DFT results

- cubic CuI(110) with a cubic CdSe(110) overlayer: r²SCAN+rVV10 work of separation per unit area 0.734 J m⁻², shortest interatomic distance across the interface 2.35 Å, interface dipole 0.0986 eV
- R3m NiS(10-11) on I4/mmm PbF4(001): r²SCAN+rVV10 (remark: this method failed a lab check: work of separation) work of separation per unit area 1.15 J m⁻²
- cubic ZnTe(110) with a tetragonal ZnIn2Te4(100) overlayer: r²SCAN+rVV10 work of separation per unit area 0.208 J m⁻², shortest interatomic distance across the interface 2.60 Å, interface dipole 0.473 eV
- Fm-3m Mg2Si(110) on R-3c LaAlO3(10-14): r²SCAN+rVV10 work of separation per unit area 1.51 J m⁻², shortest interatomic distance across the interface 1.95 Å, interface dipole 0.834 eV
- tetragonal CuInSe2(110) with a cubic SiGe(110) overlayer: r²SCAN+rVV10 work of separation per unit area 1.66 J m⁻², shortest interatomic distance across the interface 2.35 Å, interface dipole 0.220 eV
- monoclinic AlWO4(20-1) with a tetragonal AgGaSe2(101) overlayer: r²SCAN+rVV10 work of separation per unit area 0.737 J m⁻², shortest interatomic distance across the interface 1.98 Å, interface dipole -0.0269 eV
- cubic Ag3PO4(110) with a cubic CdSe(110) overlayer: r²SCAN+rVV10 work of separation per unit area 0.804 J m⁻², shortest interatomic distance across the interface 2.24 Å, interface dipole 0.294 eV
- orthorhombic CsS(010) with an orthorhombic NiGe(001) overlayer: r²SCAN+rVV10 (remark: this method failed a lab check: work of separation) work of separation per unit area 0.675 J m⁻²